First-principles data

Si2GeO6 [C222, #21] (at p = 5 GPa) was studied in LDA (remark: doubtful), where its hole mass (harmonic mean over directions) equals 2.555 m_e.
Within mBJ, chalcopyrite ZnGeP2 [I-42d] (-3% biaxial strain in the (001) plane) is found to have a hole mass (harmonic mean over directions) of 0.278 m_e. Measurements on unstrained ZnGeP2 (I-42d) find a hole mass of 0.5 m_e (260 to 430 K, transport).
Within PBE, Mg4AlNbO8 [I-4, #82] (+1.12% [001]/[100] shear strain) (remark: doubtful) is found to have a hole mass (harmonic mean over directions) of 2.992 m_e.
Within PBEsol, GaB3SbN3 [R3m, #160] (remark: doubtful) is found to have a hole mass (harmonic mean over directions) of 1.762 m_e.
Within WC, CsKSnCl6 [F-43m, #216] (-1.6% uniaxial strain parallel to [001]) (remark: doubtful) is found to have a hole mass (harmonic mean over directions) of 1.841 m_e.
Within GFN1-xTB (tight binding), Ag4FCl3 [P4/mmm, #123] ((110)-plane biaxial strain: -0.5%) is found to have a hole mass (harmonic mean over directions) of 1.049 m_e, an energy relative to the unstrained cell of 0.359 meV/atom and a mean in-plane stress, positive in tension of -0.590 GPa.
Within r2SCAN, GaInAlN3 [Imm2] is found to have a hole mass (harmonic mean over directions) of 0.559 m_e.
Within PBEsol+D3(BJ), NaMgHBr2 [Pmmm, #47] is found to have a hole mass (harmonic mean over directions) of 1.064 m_e.
Within PBEsol, YInGa2O6 [R3, #146] (remark: doubtful) is found to have a hole mass (harmonic mean over directions) of 3.056 m_e.
Sc2TaNbO8 [P2] was studied in r2SCAN (remark: doubtful), where its hole mass (harmonic mean over directions) equals 2.535 m_e.
Within LDA, Sr2CaHf3O9 [P4/mmm, #123] (at p = 4.5 GPa) (remark: doubtful) is found to have a hole mass (harmonic mean over directions) of 1.206 m_e.
RbCaBr3 [Pm-3m] was studied in r2SCAN, where its hole mass (harmonic mean over directions) equals 1.408 m_e.